When Tl₄As₃Bi (No. 215) is calculated with DFT-HSE06, the heat of formation is 0.11 eV per atom.
We ran HISS on NbAuLi (Cmme) (at 6 GPa) and found that its calculated band-gap energy is 0.00 eV.